Calculated properties

ZrTi₃Ta₆Si₈ in P1
functional: r2SCAN+SOC
remark: doubtful: it includes the strain energy of another functional's geometry
ΔH_mix relative to Ti₂Ta₃Si₄ (P21/c) and Zr₂Ta₃Si₄ (P21/c): 2.866 meV atom⁻¹

ZrTiTa₃Si₄ in P2₁
functional: rMS-RPBEl
remark: doubtful: it includes the strain energy of another functional's geometry
ΔH_mix relative to Ti₂Ta₃Si₄ (P21/c) and Zr₂Ta₃Si₄ (P21/c): 4.780 meV atom⁻¹